| compound | space group | functional | result |
|---|---|---|---|
| ordered AgCd0.5Hg0.5AsS3 | P1 | PET-OMat-S (machine-learned potential) | transverse speed of sound in a polycrystal 1.609 km/s; elastic Debye temperature 186.2 K |
| orthorhombic calcium zirconate | - | PBE | hole mass (harmonic mean over directions) 0.887 m_e |